clean Pt(111) surface, reaction hexyne → C6H9* + H* (by C-H scission; hexyne = 3-hexyne), at a gas pressure of 10 Pa, in a 1.07 nm² simulation cell by transition-state theory on optB88-vdW//r2SCAN+rVV10 (remark: r2SCAN+rVV10 missed its lab check on sticking probabilities; its electronic state is in doubt) -> Arrhenius Ea of the reaction from the adsorbed state at 250 °C 0.89 eV, log10 of the first-order rate constant for reaction of the adsorbed species, in s⁻¹, at 250 °C 4.1, log10 of the rate constant of the reverse reaction in s⁻¹ at 250 °C 5.3, log10 of the reactive sticking coefficient at 250 °C 0.0
amorphous SiO2 with 4.1 OH per nm², reaction O-H* + TiCl4 → O-TiCl3* + HCl at a full inhibitor layer of acetic acid (bound by AcOH + OH* → C2H3O2* + H2O; 3.4 per nm²), less one molecule per cell,, 1.45 nm² cell, gas at 10 Pa by transition-state theory on r2SCAN+rVV10 (remark: not checked against measurements; one patch of a glass that a learned potential made; the slab has a lower form; with estimated vibrations) -> Arrhenius Ea of the reaction from the adsorbed state at 250 °C 0.95 eV, log10 of the forward prefactor in s⁻¹ at 250 °C, with the adsorbed state as the initial state 13.1, log10 of the first-order rate constant for reaction of the adsorbed species, in s⁻¹, at 250 °C 3.9, log10 of the rate constant of the reverse reaction in s⁻¹ at 250 °C 6.9, kB T² d ln k_des/dT for the gaseous product at 250 °C 0.41 eV, log10 of the product desorption prefactor in s⁻¹ (250 °C) 15.2
clean Mo(110) surface, reaction [C4H9O3P]H* + Ru(EtCp)2 → [C4H9O3P]Ru(EtCp)* + EtCpH (Ru(EtCp)2 = bis(ethylcyclopentadienyl)ruthenium) at a full inhibitor layer of butylphosphonic acid (bound by BuPO3H2 → PC4H10O3* + ½ H2; 5.9 per nm²), at a gas pressure of 10 Pa, in a 1.54 nm² simulation cell by transition-state theory on r2SCAN+rVV10 (remark: not checked against measurements; a structure isn't fully relaxed; from a constrained structure, not a true saddle; with estimated vibrations) -> Arrhenius Ea of the reaction from the adsorbed state at 250 °C 8.05 eV, log10 of the forward prefactor in s⁻¹ at 250 °C, with the adsorbed state as the initial state 12.9, log10 of the first-order rate constant for reaction of the adsorbed species, in s⁻¹, at 250 °C -64.6, log10 of the reactive sticking coefficient at 250 °C -78.6
Cu2O(100) with 5.6 bridging OH per nm² (a model of copper's native oxide), reaction Ru(EtCp)2 → C14H17Ru* + H* (by C-H scission; Ru(EtCp)2 = bis(ethylcyclopentadienyl)ruthenium) at a full inhibitor layer of aniline (bound by aniline + OH* → C6H6N* + H2O; 4.2 per nm²), 1.43 nm² cell, gas at 10 Pa by transition-state theory on rev-vdW-DF2//r2SCAN+rVV10 (remark: not checked against measurements; a surface atom is drawn up, over an unknown barrier; from a constrained structure, not a true saddle; with estimated vibrations) -> Arrhenius Ea of the reaction from the adsorbed state at 250 °C 3.34 eV, log10 of the first-order rate constant for reaction of the adsorbed species, in s⁻¹, at 250 °C -18.2, log10 of the reactive sticking coefficient at 250 °C -31.6